Simulation summary

Within r2SCAN meta-GGA, CsAgO (I4/mmm) is found to have a calculated widest gap near the Fermi level of 1.852 eV and a calculated gap between filled and empty levels of 1.852 eV.
Al substituting for Zn in Sc3Cu2Zn3 (P-62m) (1 in 9) was studied in r2SCAN meta-GGA, where its density of states within about 0.4 eV of the Fermi level equals 0.725 states/eV per atom.
The Au_Ru defect in Ru2IrCuAl2 (P4/mmm) (1 out of 8) was studied in TPSS (remark: doubtful: it includes the strain energy of another functional's geometry), where its substitution energy equals -0.35 eV.
the Co3Pt5(110) surface (P4/mmm) (film thickness 7.6 Å) was studied in BEEF-vdW, where its density of states within about 0.2 eV of the Fermi level equals 1.281 states/eV per atom, its spin polarisation near the Fermi level equals -52.96 % and its largest spin moment on one atom equals 2.056 μB.